[rev-vdW-DF2] Sn on S's site in free-standing monolayer PdS2 (pentagonal) (remark: such values missed their lab check): (+/0) charge transition level above the VBM = -0.60 eV, (+/0) charge transition level below the CBM = 1.90 eV, charge-state transition energy E(+1/0) on the absolute vacuum scale = -6.38 eV, (0/-) charge transition level above the VBM = 1.22 eV, (0/-) charge transition level below the CBM = 0.08 eV, charge-state transition energy E(0/-1) on the absolute vacuum scale = -4.56 eV